Calculated properties

According to RPBE//rev-vdW-DF2, the reaction Al(EtCp)Cl2* → Al(EtCp)Cl* + Cl* on Al/Ir-terminated IrAl(110) (remark: this method puts whole depositions too far uphill) has a reaction energy with each species adsorbed separately of -0.01 eV.

At the rev-vdW-DF2//r²SCAN+rVV10 level, the reaction O-H* + Ru(tmm)(CO)3 → O-Ru(CO)3(tmm·H)* (Ru(tmm)(CO)3 = tricarbonyl(trimethylenemethane)ruthenium) at a full inhibitor layer of acetylacetone (enol) (bound by Hacac + OH* → C5H7O2* + H2O; 3.3 per nm²) on amorphous HfO$_{2}$ surface with an OH density of 6.7 nm⁻² (1.19 nm² cell) (remark: not checked against measurements; a surface atom is drawn up, over an unknown barrier; one patch of a glass that a learned potential made) shows an adsorbed-product state energy with respect to the isolated reactants of 1.83 eV.

According to rev-vdW-DF2, *Al(CH3)3Cl + *RhCl2 → *Al(CH3)2Cl + *Rh(CH3)Cl2 on the mixed Al/Rh-terminated RhAl(110) surface (remark: this method puts whole depositions too far uphill; a pose with a barely broken bond is lower) has a reaction energy with each species adsorbed separately of -0.43 eV.

According to optB88-vdW//r²SCAN+rVV10, the reaction O-H* + Hf(NMe2)4 → O-Hf(NMe2)3* + HNMe2 (Hf(NMe2)4 = tetrakis(dimethylamido)hafnium) at a full inhibitor layer of acetic acid (bound by AcOH + OH* → C2H3O2* + H2O; 3.4 per nm²), less one molecule per cell, on amorphous SiO2 with 4.1 OH per nm² (1.45 nm² cell) (remark: not checked against measurements; one patch of a glass that a learned potential made; the slab has a lower form) has an adsorbed-product state energy with respect to the isolated reactants of -2.63 eV and a reaction energy to the fully separated products, referenced to the separated reactants of -1.59 eV.

According to r²SCAN+rVV10//rev-vdW-DF2, CCHCHCC(C)O* → CCHCHC* + CCO* on Ir(111) (remark: not checked against measurements) has a reaction energy with each species adsorbed separately of -0.70 eV.

At the optB88-vdW//rev-vdW-DF2 level, the reaction SiH2I* → SiH2* + I* on Si-terminated NbSi2(10-12) (remark: not checked against measurements; a bond is so stretched that an adsorbate may be little more than its pieces) shows a reaction energy with each species adsorbed separately of -0.49 eV.

At the r²SCAN+rVV10//rev-vdW-DF2 level, the reaction between surface-bound TaNBr$_{4}$ and one hydrogen adatom to give TaNBr$_{3}$ and HBr, both adsorbed, on the N-terminated (10$\bar{1}$1) face of epsilon-phase TaN (remark: this method puts whole depositions too far uphill) shows a reaction energy with each species adsorbed separately of 1.49 eV.

At the rev-vdW-DF2 level, *C$_{2}$H$_{4}$ → *CH$_{2}$CH + *H over Ru(0001) (remark: not checked against measurements) shows a reaction energy with each species adsorbed separately of -0.31 eV.

According to r²SCAN+rVV10//rev-vdW-DF2, the reaction Ta(CH3)3Cl2* + Al(CH3)3* → Al(CH3)3Cl* + Ta(CH3)3Cl* on Al-terminated Al3Ta(110) (remark: this method puts whole depositions too far uphill; an adsorbed state has a lower form, perhaps behind a barrier) has a reaction energy with each species adsorbed separately of -1.29 eV.

According to rev-vdW-DF2, the reaction CHC* → CH* + C* on Si-terminated HfSi(210) (axes b < c < a) (remark: not checked against measurements; the surface itself rearranges) has a reaction energy with each species adsorbed separately of 0.47 eV.

According to optB88-vdW//r²SCAN+rVV10, the reaction O-H* + butanal → O-(butanal·H)* on hydroxylated m-ZrO$_{2}$($\bar{1}$11), bridging OH coverage 4.5 nm⁻² (1.33 nm² cell) (remark: not checked against measurements) has an adsorbed-product state energy with respect to the isolated reactants of -0.55 eV.

At the PBE0-D3(BJ) on r²SCAN+rVV10 geometries level, the reaction Si-N + HBr → Si-Br + H-N of one molecule with one Si-N bond in amorphous Si$_{2}$N$_{2}$O network (at one 1.75 Å bond picked as typical, with the attacked Si bonded to 2 O and 2 N, and the leaving N to 3 Si at angles of 131° and 132° to the bond) (remark: the same calculation in r2SCAN+rVV10 missed its lab check on reaction energies; a learned potential made the glass) shows a reaction energy relative to the gas-phase molecule and the pristine glass (negative = exothermic) of 1.55 eV.

At the r²SCAN+rVV10//rev-vdW-DF2 level, *CHCHCHCHCH → *CHCHCHCHC + *H over Rh(111) (remark: not checked against measurements; the slab's lower magnetic state isn't used) shows a reaction energy with each species adsorbed separately of -0.31 eV.

At the RPBE//rev-vdW-DF2 level, *CHCHCH → *C$_{2}$H$_{2}$ + *CH on the Si-terminated (111) facet of NiSi$_{2}$ (remark: not checked against measurements) shows a reaction energy with each species adsorbed separately of 1.21 eV.

At the rev-vdW-DF2 level, SiBr$_{3}$* → SiBr$_{2}$* + Br* on the Si-terminated tetragonal WSi$_{2}$(112) surface (remark: not checked against measurements) shows a reaction energy with each species adsorbed separately of -0.49 eV.

According to rev-vdW-DF2, the decomposition of the WCl adsorbate to W and Cl adatoms on tungsten (110) (remark: this method puts whole depositions too far uphill) has a reaction energy with each species adsorbed separately of -0.03 eV.